Calculated properties

AlN (wurtzite), Ge content 12.5% of cation sites, compensating cation vacancies 4.17% of cation sites, zero stress, single Al40Ge6N48 SQS, monodomain state by hybrid DFT (HSE06) (remark: not checked against measurements) -> elastic constant C11 374 GPa, elastic constant C12 128 GPa, elastic constant C13 99 GPa, elastic constant C33 352 GPa, elastic constant C44 112 GPa
wurtzite GaN with 4.17% Ca and 4.17% Si on the cation sublattice, zero stress, single Ga44Ca2Si2N48 SQS, monodomain state by DFT (LDA) (remark: not checked against measurements) -> elastic constant C11 345 GPa, elastic constant C12 136 GPa, elastic constant C13 106 GPa, elastic constant C33 380 GPa, elastic constant C44 90 GPa
Hf,C-codoped wurtzite AlN with 4.17% of the cation sites occupied by Hf and 4.17% of the anion sites by C, zero stress, single Al46Hf2C2N46 SQS, monodomain state by r2SCAN+rVV10 (remark: not checked against measurements) -> elastic constant C11 392 GPa, elastic constant C12 147 GPa, elastic constant C13 110 GPa, elastic constant C33 354 GPa, elastic constant C44 122 GPa
antimony-doped ZrO2 in the polar Pca2_1 phase, Sb on 6.25% of cation sites with compensating V_O on 1.56% of O sites, zero stress, single Zr30Sb2O63 SQS, single domain, axis 1 ∥ long axis, axis 3 ∥ P (fluorite reference) by hybrid DFT (HSE06) (remark: not checked against measurements) -> elastic constant C11 323 GPa, elastic constant C22 362 GPa, elastic constant C33 361 GPa, elastic constant C23 117 GPa, elastic constant C13 94 GPa, elastic constant C12 125 GPa
Pca2₁ ZrO2 with 6.25% Si on the cation sites, (111) thin film under +1% epitaxial strain, equal biaxial, one Zr30Si2O64 SQS supercell, single-domain, Cartesian 1 along the longest lattice vector of the polar cell, 3 along +P with fluorite as the zero of polarization by DFT-PBEsol (remark: not checked against measurements) -> elastic constant C11 300 GPa, elastic constant C22 349 GPa, elastic constant C33 362 GPa, elastic constant C23 127 GPa, elastic constant C13 103 GPa, elastic constant C12 116 GPa
polar orthorhombic (Pca21) HfO2, film orientation (101), biaxial strain +2%, domain state: single, tensor axes: 1 = long axis, 3 = P direction from the fluorite reference by r2SCAN+rVV10 (remark: not checked against measurements) -> elastic constant C11 343 GPa, elastic constant C22 413 GPa, elastic constant C33 396 GPa, elastic constant C23 121 GPa, elastic constant C13 93 GPa, elastic constant C12 116 GPa
barium-doped ZrO2 in the polar Pca2_1 phase, Ba on 6.25% of cation sites with compensating V_O on 3.12% of O sites, (001) thin film under 0% epitaxial strain, equal biaxial, one Zr30Ba2O62 SQS supercell, single-domain, Cartesian 1 along the longest lattice vector of the polar cell, 3 along +P with fluorite as the zero of polarization by DFT (r2SCAN) (remark: not checked against measurements) -> elastic constant C11 313 GPa, elastic constant C22 309 GPa, elastic constant C33 326 GPa, elastic constant C23 101 GPa, elastic constant C13 91 GPa, elastic constant C12 111 GPa
magnesium-doped ZrO2 in the polar Pca2_1 phase, Mg on 3.12% of cation sites with compensating V_O on 1.56% of O sites, (001) thin film under 0% epitaxial strain, equal biaxial, one Zr31MgO63 SQS supercell, single-domain, Cartesian 1 along the longest lattice vector of the polar cell, 3 along +P with fluorite as the zero of polarization by DFT (r2SCAN) (remark: not checked against measurements) -> elastic constant C11 335 GPa, elastic constant C22 374 GPa, elastic constant C33 377 GPa, elastic constant C23 123 GPa, elastic constant C13 98 GPa, elastic constant C12 127 GPa
ZrO2, polar orthorhombic Pca21 structure, O sublattice 1.56% vacant with no charge compensation, (111) thin film biaxially strained by -2%, Zr32O63 simulation cell, single-domain state, x_1 along the long axis, x_3 along P measured from fluorite by DFT (r2SCAN) (remark: not checked against measurements) -> elastic constant C11 405 GPa, elastic constant C22 394 GPa, elastic constant C33 362 GPa, elastic constant C23 129 GPa, elastic constant C13 126 GPa, elastic constant C12 169 GPa
wurtzite GaN with Sc on 25% of the cation sites, (0001) film at -3% biaxial strain, one quasi-random Ga36Sc12N48 cell, single domain by DFT-PBEsol (remark: not checked against measurements) -> elastic constant C11 315 GPa, elastic constant C12 162 GPa, elastic constant C13 128 GPa, elastic constant C33 325 GPa, elastic constant C44 62 GPa
B-doped wurtzite Al0.67Sc0.33N with B on 16.7% of cation sites, (0001) film, -1% epitaxial strain, one Al24Sc16B8N48 SQS supercell, single-domain state by r2SCAN+rVV10 (remark: not checked against measurements) -> elastic constant C11 300 GPa, elastic constant C12 162 GPa, elastic constant C13 127 GPa, elastic constant C33 227 GPa, elastic constant C44 90 GPa
gadolinium-doped ZrO2 in the polar Pca2_1 phase, Gd on 6.25% of cation sites with compensating V_O on 1.56% of O sites, (111) thin film under 0% epitaxial strain, equal biaxial, one Zr30Gd2O63 SQS supercell, single-domain, Cartesian 1 along the longest lattice vector of the polar cell, 3 along +P with fluorite as the zero of polarization by DFT (r2SCAN) (remark: not checked against measurements) -> elastic constant C11 336 GPa, elastic constant C22 376 GPa, elastic constant C33 383 GPa, elastic constant C23 131 GPa, elastic constant C13 107 GPa, elastic constant C12 137 GPa